Calculated properties

When Sc4Rh3Cu [P4/mmm] is calculated with r²SCAN, the enthalpy of formation is -0.89 eV per atom.